Simulation summary

Formula; Space group; Case; Method; Remark; Result; lab value
Zr3Si3N8; C2; -; r2SCAN; -; electron effective mass 0.72 m_e; -
AgCaAs; P63/mmc; -; r2SCAN; without LO-TO splitting; highest zone-center phonon 236 cm-1; -
wurtzite zinc monosulfide; P63mc; under biaxial strain of -1% in the (0001) plane; PBE0@PBE; -; computed smallest direct gap 4.142 eV; unstrained ZnS (2H, P63mc): band gap 3.91 eV (2 K, gap at Gamma)
NiAs-type nickel bismuthide; -; uniaxial strain ε = +2% along [0001]; PBEsol; without LO-TO splitting; highest zone-center phonon 205 cm-1; -
V3Sc3N8; P-6; -; PET-OMAD-S (machine-learned potential); -; lowest optical phonon at the zone centre (negative if imaginary) 66.41 cm⁻¹; -
ordered AlP0.5As0.5; R3m; under biaxial strain of -1.2% in the (11-20) plane; PBE+D4; -; "energy relative to the unstrained cell 3.236 meV/atom; mean in-plane stress, positive in tension -2.029 GPa"; -
Ag3Au3Sn2; R3m; -; PBEsol; -; formation energy -0.02 eV/atom; -
Sn2Cd2S3Se; P1; cell parameters taken from Pb2Sn2S3Se; HSE06@PBE; -; computed band gap 1.26 eV; -
sinoite (disilicon dinitride oxide); -; under biaxial strain of -1.6% in the (001) plane; PBEsol; -; "longest distance from O to its first shell of neighbours 1.627 Å; strain normal to the (001) plane 0.315 %"; -
Al2In3P3As2; Cm; under biaxial strain of -0.75% in the (001) plane; PBEsol; -; volume 24.0 Å³/atom; -
SnZrBa2O6; Fm-3m; uniaxial strain ε = -0.75% along [111]; rigid-ion Morse (force field); -; volume 14.3 Å³/atom; -
Cd2AsBr; R-3m; cell parameters taken from Cd2AsI; PBEsol; -; "density of states within about 0.2 eV of the Fermi level 0.232 states/eV per atom; mean Fermi velocity 5.582 10⁵ m/s"; -
lanthanum scandium oxide; P3m1; -; SevenNet-l3i5 (machine-learned potential); without LO-TO splitting; highest zone-center phonon 559 cm-1; -
ordered Mg0.125Zn0.875O; Pm; uniaxial strain ε = -1% along [001]; rigid-ion Morse (force field); -; "energy relative to the unstrained cell 0.370 meV/atom; uniaxial stress, positive in tension -1.011 GPa"; -
HfSi3O8; P-4m2; under an applied pressure of 12 GPa; PBE; -; computed smallest direct gap 4.104 eV; -
WSiC2; R3m; -; PET-MAD-S 1.6 (machine-learned potential); -; bulk modulus 237 GPa; -
V2Sn3S2Se8; P3m1; -; revTPSS; -; "density of states within about 0.4 eV of the Fermi level 0.404 states/eV per atom; spin polarisation near the Fermi level 72.63 %; largest spin moment on one atom 1.380 μB"; -
TaVC2; P-6m2; -1% uniaxial strain along [0001]; PBE; doubtful; mean Fermi velocity 3.891 10⁵ m/s; -
L21-AlTiNi2; -; -; PBEsol; without LO-TO splitting; highest zone-center phonon 328 cm-1; -
Y2LuO4Cl; P4/mmm; -; SevenNet-0 (machine-learned potential); -; volume 16.7 Å³/atom; -
Pt3TeSSe4; Cm; -; PBE; -; density of states within about 0.2 eV of the Fermi level 0.256 states/eV per atom; -
CdI2; -; sheet, +4% biaxial strain in its plane; PBEsol; -; "mean distance to the nearest neighbour 3.011 Å; height between the outermost atoms 3.257 Å; shortest distance from Cd to its first shell of neighbours 3.011 Å; longest distance from Cd to its first shell of neighbours 3.011 Å"; -
Na4H3F; Pm-3m; uniaxial strain ε = +0.5% along [110]; r2SCAN; -; computed band gap 4.45 eV; -
GaAlO3; R3c; under biaxial strain of +2.4% in the (0001) plane; LDA; -; "lowest optical phonon at the zone centre (negative if imaginary) 190.2 cm⁻¹; mean electronic relative permittivity 3.827; long-wavelength refractive index (mean over directions) 1.956; birefringence (extraordinary less ordinary index) -0.054"; -